Calculated properties

transition-state theory on r2SCAN+rVV10 gives the reaction MoCl5 → MoCl4* + Cl* at a full inhibitor layer of trimethoxy(phenyl)silane (bound by SiPh(OMe)3 → SiC8H11O2* + CH3O*; 1.1 per nm²) on clean TiN (100) facet (1.78 nm² cell, gas at 10 Pa) (remark: not checked against measurements; its electronic state is in doubt; the product can fall back, so it assumes a further step that takes 1 s; with estimated vibrations) a log10 of the net rate per site in s⁻¹, ignoring competing reactions (250 °C) of -4.5, a log10 of the net rate per site in s⁻¹, ignoring competing reactions (400 °C) of -3.4 and a log10 of the net rate per site in s⁻¹, ignoring competing reactions (550 °C) of -2.7. PBE0-D3(BJ)//ωB97X-D3(BJ) gives the gas-phase ion-pair formation e⁻ + TaMe3 → TaMe2⁺ + CH3⁻ + e⁻ (remark: not checked against measurements; a ground state's spin is unsure) a thermochemical threshold energy at 0 K of 9.64 eV. CCSD(T)//ωB97X-D3(BJ) gives the gas-phase dissociative electron attachment e⁻ + SiMe3Et → SiMe2Et⁻ + CH3 (remark: not checked against measurements) a thermochemical threshold energy at 0 K of 2.96 eV. PBE0-D3(BJ) on r2SCAN+rVV10 geometries gives one CO molecule in OSG (SiCOH) with one methyl group per three Si atoms (modeled as Si$_{30}$C$_{10}$O$_{55}$H$_{30}$) (at one cell's lowest site, centred 3.34 Å from the nearest atom of the undisturbed glass, closest contact C to H 2.93 Å) (remark: not checked against measurements; the glass is a bond-switching model) a solution energy (from the free gas, negative if bound) of -0.30 eV. GGA-PBEsol predicts that Al migration by the vacancy mechanism in hcp Ru (P63/mmc) (path: the lowest for long-range travel, on Ru's site, paired with a vacancy of Ru) (remark: a rival form or path lies close; this method missed its lab check) has a lowest principal value of the saddle's elastic dipole less the ground state's orientation average (positive if it expands the crystal) of -1.9 eV, a middle principal value of the saddle's elastic dipole less the ground state's orientation average (positive if it expands the crystal) of -0.3 eV and a highest principal value of the saddle's elastic dipole less the ground state's orientation average (positive if it expands the crystal) of 12.0 eV. LAK on r2SCAN geometries gives an O atom (bonded to 1 Ga and 2 Zn; 3.77 Å from the defect) at interstitial H (charge -1; as a hydroxyl; nearest metals Ga at 2.4 Å, Zn at 2.5 Å, Zn at 2.5 Å, In at 2.6 Å and In at 3.1 Å) in a-InGaZnO$_4$ (low density, 5.24 g/cc) (remark: such values missed their lab check; a learned potential made the glass; metals trap two of the electrons, and in HSE06 such forms are almost never as stable as charge +1; includes a lasting rearrangement of the glass) a quadrupole coupling C_Q of ¹⁷O of 4.02 MHz. r2SCAN-D4/SMD//B3LYP-D4 predicts that the aqueous-phase reaction Ge(GeH$_3$)(SiH$_3$)(OH)-GeH$_3$ + OH⁻ (Ge–Ge cleavage, SiGe cluster model) (3 further explicit waters, etchant at 1 mol/L, associative path) (remark: this method missed its lab check; ωB97M-V's barriers for Ge and SiGe are far above those from measured etch rates) has a Gibbs energy barrier at 25 °C (largest rise from the reactants or any minimum reached first) of 67.4 kJ/mol and a log10 of the Eyring rate per bond in s⁻¹ (25 °C, 1 mol/L of etchant) of 1.0. B2GP-PLYP-D3(BJ)//ωB97X-D3(BJ) predicts that the ZrF$_2$Cl + Cl⁻ channel of DEA to gaseous ZrF$_2$Cl$_2$ (remark: not checked against measurements) has a thermochemical threshold energy at 0 K of 1.52 eV. r2SCAN+rVV10 predicts that Bi_ads on free-standing monolayer penta-PdSe$_2$ has a most stable charge with Fermi level in mid gap of 0.00 e. r2SCAN ΔSCF on r2SCAN+rVV10 geometries predicts that a surface O atom (bonded to Si, and to Mo of the adsorbate; 0.3 Å below the adsorbate-free surface's top heavy atom) beside the adsorbed product of the step O-MoCl4* + BEt3 → O-MoEtCl3* + BEt2Cl (earlier: MoCl5 binds at O-H and loses Cl as HCl) on α-cristobalite SiO2(101) with 4.9 single silanols per nm² (coverage 0.61 per nm²) (remark: its lab check passed, but had no case like this; the product may have lower forms) has a core-level O 1s binding energy (from the vacuum level of the adsorbate-free surface, calibrated to one measured line) of 538.12 eV, a core-level O 1s binding-energy shift (relative to the substrate's own line) of 0.15 eV, an initial-state part of the O 1s shift (relative to the substrate's own line) of 1.37 eV and a final-state (screening) part of the O 1s shift (relative to the substrate's own line) of -1.22 eV. LAK predicts that an O vacancy in a stack of amorphous HfO2 between W(110) electrodes (1.2 Å from the electrode's outer plane at interface 1, at a site bonded to 1 Hf + 3 W, 8.8×10¹³ per cm²) (remark: one site in one model; only its sign was checked against measurements) has a shift of the electron barrier (positive if the effective work function rises) of 0.09 eV. PBE0-D3(BJ)//ωB97X-D3(BJ) gives the gas-phase dissociative ionization e⁻ + SnMe2(tBu) → SnMe2⁺ + tBu + 2 e⁻ (remark: not checked against measurements) a thermochemical threshold energy at 0 K of 8.80 eV. LAK on r2SCAN geometries predicts that an H atom (neighbours Zn at 1.60 Å (which has 3 O), In at 1.96 Å (5 O); nearest O at 2.39 and 2.46 Å) at interstitial H (charge -1; as H on metal; nearest metals Zn at 1.6 Å, In at 2.0 Å, Zn at 2.3 Å, Zn at 2.8 Å and In at 3.3 Å) in amorphous In-Zn oxide (In:Zn = 1:2) (remark: such values missed their lab check, which had only other elements; a learned potential made the glass; usually not the lowest form at this charge) has a quadrupole coupling C_Q of ²H of 0.067 MHz and a field-gradient asymmetry η of 0.36. ωB97M-V//ωB97X-D3(BJ) gives loss of NCO from gas-phase Sn(NCO)$_4$⁺ to form Sn(NCO)$_3$⁺ (remark: not checked against measurements) a dissociation energy at 0 K of 1.26 eV. HSE predicts that the $\mathrm{Al_{Si}}$-$\mathrm{Au_{Si}}$ associate in c-silicon (charge +1, spin 1/2, about Cs symmetry, nucleus: Al with 3 Si at 2.42 to 2.44 Å and 1 Au at 2.56 Å, part of the defect, 3.98 Å from the atom with the most spin) (remark: the isotropic part lacks core polarization) has a principal ²⁷Al hyperfine value (smallest in size) of -8.39 MHz, a principal ²⁷Al hyperfine value (middle in size) of -12.7 MHz and a principal ²⁷Al hyperfine value (largest in size) of -14.3 MHz. HSE06 on r2SCAN+rVV10 geometries predicts that wurtzite AlN with a pair of Sc atoms on Al sites at the 180° domain wall on (10$\bar{1}$0) (the zigzag inversion boundary IDB*, charge 0, defect at (0.333, 0.667, 0) and (-0.667, -0.333, 0) of the non-polar parent's cell, one defect per 185 Å² of wall) (remark: not checked against measurements) has a binding energy to the wall (positive if they attract) of 0.077 eV and a size of its energy difference between the two domains of 0.000 eV.